First-principles data

crystal; space group; case; method; conduction band minimum below the vacuum level [eV]
monoclinic Pb4O2SBr2; C2/m; 2D sheet, 2 layers thick; rVV10; 3.9